Computed values

compound; space group; case; method; work function [eV]
BiSn₆Ni; C2/m, #12; (110) surface, 10.3 Å thin film; DFT-LDA; 4.4
AlCo₂Mo; Fm-3m, #225; (110) surface, 10.3 Å thin film; GGA-PBEsol; 4.8